Relaxed structures from a DFT study of the aqueous half-reaction [WOF5(OH)]²⁻ + e⁻ ⇌ [WOF5(OH)]³⁻

They can include metastable forms and fragments. Learned potentials proposed many of the starting structures.

A dissolved species (5 F, 1 H, 2 O and 1 W atoms, charge -3, doublet), relaxed in B3LYP-D4 in a continuum of water:
9
pbc="F F F"
W -0.051 -0.198 -0.217
F -0.578 -2.085 -0.753
F 1.638 -1.15 -0.728
F 1.537 1.191 -0.119
F -2.057 -0.394 0.14
F 0.366 -1.132 1.643
O -0.635 1.362 0.922
O -0.375 0.486 -1.89
H 0.155 1.919 1.002

A dissolved species with 12 outer waters (5 F, 25 H, 14 O and 1 W atoms, charge -3, doublet), relaxed in B3LYP-D4 in a continuum of water:
45
pbc="F F F"
W 0.271 -0.302 -0.392
F -0.435 -1.257 1.24
F 1.474 0.153 1.153
F 1.723 0.938 -1.116
F 1.523 -2.021 -0.4
F -1.413 -1.377 -0.94
O -0.825 1.167 -0.157
O 0.3 -0.479 -2.366
H -0.409 -1.077 -2.649
O -0.466 3.683 0.567
H -1.163 4.169 0.102
H -0.601 2.723 0.301
O 3.713 -1.964 -1.998
H 3.387 -1.4 -2.733
H 2.943 -2.006 -1.389
O -3.386 1.037 0.659
H -2.421 1.101 0.408
H -3.78 0.674 -0.157
O 2.981 2.347 1.755
H 2.468 1.533 1.57
H 2.768 2.912 0.982
O 2.114 -3.616 1.675
H 1.873 -3.042 0.909
H 1.651 -4.451 1.514
O -1.953 2.161 -2.421
H -2.402 2.971 -2.14
H -1.495 1.834 -1.603
O 2.025 3.564 -0.64
H 1.929 2.621 -0.908
H 1.144 3.767 -0.247
O -2.985 -1.335 2.086
H -2.087 -1.432 1.703
H -3.271 -0.472 1.705
O -3.566 -0.142 -2.039
H -2.825 -0.654 -1.644
H -3.129 0.696 -2.306
O -1.757 -1.993 4.576
H -2.258 -1.699 3.786
H -0.827 -2.035 4.265
O 0.892 -1.866 3.523
H 1.352 -2.612 3.08
H 0.513 -1.396 2.751
O 2.485 -0.305 -3.932
H 1.654 -0.333 -3.388
H 2.269 -0.787 -4.744
